Calculated properties

LaScIn (P4/nmm) | r²SCAN | wavelength (dip in reflectance): 520 nm | reflectance (dip in reflectance): 46 %